Crystal; Case; Method; Remark; Q_Bader of Hf (ground state) [e]
fluorinated monoclinic HfO₂(1̄11) with a surface F density of 18.3 × 10¹⁴ cm⁻²; "surface Hf atom (bonded to 5 F and 2 O, and to O of the adsorbate; 1.0 Å below the adsorbate-free surface's top heavy atom) beside intact adsorbed SiMe3(OMe), at a coverage of 0.76/nm²"; r2SCAN on r2SCAN+rVV10 geometries; "the surface is metastable, as it has a lower form; a bond of the surface opens"; 2.80